GGA-PBEsol gives the band of the bend of OH bonded to Si (mixed with the Si-O stretch of OH bonded to Si; motion of the slab's own bonds; the higher in wavenumber of 2 such; one mode per cell) at the reacting site before the step Ga-O-H* + HfCl4 → Ga-O-HfCl3* + HCl (earlier: GaMe3 binds at O-H and loses Me as CH4, then H2O replaces the grafted group's Me with OH, releasing CH4 (twice)) on (101) surface of α-cristobalite SiO2 with 4.9 Q³ silanols/nm² (cell covering 1.6 square nanometres) (remark: such values missed their lab check in r2SCAN+rVV10; another conformer than in r2SCAN+rVV10) a ν̃_harm of 907 cm⁻¹.